Calculated properties

Calculations on CoSb2 [#205] with DFT-LDA (remark: doubtful: it includes the strain energy of another functional's geometry) yield a formation energy of -0.04 eV per atom. As measured, CoSb2 (P21/c) has a formation enthalpy of -0.188 eV/atom (single crystal, 298 K). With GGA-PBE, we obtain for Mg2InVO6 [#9] a volume of 12.3 Å³ per atom.